Calculated properties

Task: estimate the r²SCAN ΔSCF result for an added Al atom (bonded to 5 O at 1.79 to 2.06 Å; 3.3 Å into the monoclinic HfO2(010) from the electrode's outer plane) at Al on Hf's site (3.3 Å into the monoclinic HfO2(010) from the electrode's outer plane) in a stack of Mo(110)/monoclinic HfO₂(010)/Mo(110) with an excess of 5.6 O atoms nm⁻² (remark: atoms' shifts narrowly missed their lab check; one small model of the interface; atoms move off their sites; the oxide's binding energies are probably too high).
Answer: Fermi-level-referenced Al 2p binding energy (calibrated with one measured line) 74.80 eV

Task: estimate the r²SCAN ΔSCF result for an Al atom (bonded to 3 O at 1.73 to 1.78 Å and 1 N at 1.84 Å; bonded to the added N; 3.0 Å into the amorphous Al2O3 from the electrode's outer plane) at N on O's site (1.2 Å outside the electrode's outer plane) in a stack of amorphous Al₂O₃ film with W(110) top and bottom electrodes and 6.2 × 10¹⁴ cm⁻² of extra oxygen (remark: atoms' shifts narrowly missed their lab check; one small model of the interface; the stack has a lower, rebuilt form; the oxide's binding energies are probably too high).
Answer: Fermi-level-referenced Al 2p binding energy (calibrated with one measured line) 74.30 eV

Task: estimate the PBEsol ΔSCF on r²SCAN geometries result for an added Al atom (bonded to 1 O at 1.83 Å and 4 N at 2.06 to 2.17 Å; in the electrode's outer plane) at Al on Ti's site (in the electrode's outer plane) in a stack of MIM structure with a monoclinic HfO₂(010) dielectric, TiN(001) electrodes and 7.5 × 10¹⁴ cm⁻² of excess O (remark: atoms' shifts narrowly missed their lab check; one small model of the interface; the oxide's binding energies are probably too high).
Answer: Fermi-level-referenced Al 2p binding energy (calibrated with one measured line) 74.45 eV

Task: estimate the LAK ΔSCF on r²SCAN geometries result for an added Al atom (bonded to 4 O at 1.78 to 1.82 Å; 3.1 Å into the orthorhombic Hf0.5Zr0.5O2 from the electrode's outer plane that the polarization points away from) at Al on Zr's site (3.1 Å into the orthorhombic Hf0.5Zr0.5O2 from the electrode's outer plane that the polarization points away from) in a stack of o-phase Hf₀.₅Zr₀.₅O₂ MIM stack (TiN(111) electrodes, O excess of 5.6 atoms nm⁻²) (remark: atoms' shifts narrowly missed their lab check; one small model of the interface; the oxide has a head-to-head domain wall; the oxide's binding energies are probably too high).
Answer: Fermi-level-referenced Al 2p binding energy (calibrated with one measured line) 75.37 eV

Q: What does LAK ΔSCF on r²SCAN geometries give for an Al atom (bonded to 3 O at 1.79 to 1.91 Å and 2 Mo at 2.66 to 2.97 Å; 2.3 Å into the amorphous Al2O3 from the electrode's outer plane) in a stack of a-Al₂O₃ between molybdenum (110) contacts (remark: atoms' shifts narrowly missed their lab check; one small model of the interface; the stack has a lower, rebuilt form; the oxide's binding energies are probably too high)?
A: The Fermi-level-referenced Al 2p binding energy (calibrated with one measured line) is 73.54 eV.

Q: What does PBEsol ΔSCF on r²SCAN geometries give for an Al atom (bonded to 1 F at 1.95 Å and 8 Ti at 2.72 to 3.19 Å; bonded to the added F; in the electrode's outer plane) at F on O's site (1.8 Å into the amorphous HfO2 from the electrode's outer plane) in a stack of amorphous HfO2 between Ti3AlC(001) electrodes (remark: atoms' shifts narrowly missed their lab check; one small model of the interface; the stack's own moments are left out)?
A: The Fermi-level-referenced Al 2p binding energy (calibrated with one measured line) is 73.23 eV.